Ca4Cu2S5O (C2/m) / DFT (PBEsol) / formation enthalpy -1.55 eV per atom